Calculated properties

Q: What does r2SCAN+rVV10//rev-vdW-DF2 give for the reaction Ti(N(CH3)2)3Cp(NH)* → Ti(N(CH3)2)2Cp(NH)* + N(CH3)2* on N/Ti-terminated TiN(100) (remark: this method puts whole depositions too far uphill)?
A: The energy change of the surface reaction, each species adsorbed on its own is -1.39 eV.

Task: estimate the r2SCAN+rVV10 result for the reaction N-H* + SiMe2(nBu)(NMe2) → N-SiMe2(nBu)* + HNMe2 (SiMe2(nBu)(NMe2) = butyl(dimethylamino)dimethylsilane) on a-Si3N4 slab terminated by NH2 (4.3 nm⁻²) and NH (4.3 nm⁻²) (slab cell with a surface area of 2.33 nm²) (remark: not checked against measurements; its edge-sharing tetrahedra may be unusually reactive; one patch of a glass that a learned potential made; the slab has a lower form).
Answer: ΔE_rxn (separated reactants → adsorbed products) -1.04 eV, overall energy change of reaction from isolated reactants to isolated products -0.59 eV and gaseous product desorption energy 0.45 eV

Task: estimate the rev-vdW-DF2 on r2SCAN+rVV10 geometries result for the reaction Si-N + NH3 → Si-NH2 + H-N of one molecule with one Si-N bond in a-SiCN:H with 21 at.% H (modeled as Si46N32C26H28) (N bound to 3 Si is displaced from Si with 3 N and 1 C ligands, at a single representative 1.81 Å bond forming Si–N–Si angles of 113° and 121°) (remark: the same calculation in r2SCAN+rVV10 missed its lab check on reaction energies; the glass is a bond-switching model; other bonds change too; this glass's gap and easiest reactions may be those of defects).
Answer: E(product) − E(empty glass) − E(free molecule) 1.81 eV

Task: estimate the RPBE//rev-vdW-DF2 result for CH3C(CH2)2NH2* dissociation to CH3C(CH)(CH2)NH2* and H* on the Mo/N termination of β-Mo2N(001) (remark: not checked against measurements).
Answer: energy change of the surface reaction, each species adsorbed on its own 0.12 eV